compound, symmetry, case, theory, result
Be2GeSiN4, #82, V_Be⁰, r2SCAN with the RPA's correction, V_Be formation energy (RPA-corrected) 7.77 eV
ZnMo2O4, #15, -, r2SCAN+U, FM stabilisation energy against the most favourable competing order -201 meV per magnetic atom
Al3GeTe2, P3m1, -, r2SCAN meta-GGA, modulus of elasticity in shear 12 GPa; modulus of elasticity 31 GPa
Ta2FeGe6, #71, dilute limit of As doping, r2SCAN meta-GGA, solution enthalpy ΔH_sol of arsenic -0.28 eV; As solution enthalpy at saturation 0.33 eV; relaxation volume of the As solute 1.4 Å^3; heat of solution at saturation minus that from the element 0.60 eV